First-principles data

GeSb2S4, 2D form, under an in-plane biaxial strain of +0.5%; DFT (PBEsol); strain energy Es 0.317 meV atom⁻¹